Simulation summary

MoZrS4 in Cmmm by DFT (PBEsol) -> atomic volume 20.3 Å^3/atom
hcp Ta by r2SCAN meta-GGA -> D_calc 16.20 g/cm3, average nearest-neighbour interatomic distance 2.892 Å, lattice constant a 2.892 Å, lattice parameter c 5.121 Å, minimum nearest-neighbour distance for Ta 2.892 Å [experiment: Ta (Im-3m): density = 16.6 g/cm³ (bulk)]